Computed values

We ran PBEsol on Ag on Mo's site at the ⟨100⟩ edge dislocation in Mo in Im-3m (Burgers vector ⟨100⟩, line along ⟨011⟩, glide plane (011), one defect per 8.9 Å of line) and found that its distance between Ag and its closest neighboring atom in the bulk is 2.77 Å and its Löwdin charge of Ag in the bulk is 0.56 e.